Simulation summary

| crystal | space group | case | method | density of states within about 0.2 eV of the Fermi level [states/eV per atom] |
|---|---|---|---|---|
| Au₅Ge | No. 12 | on the lattice of Pt5Ge | DFT (PBEsol) | 0.336 |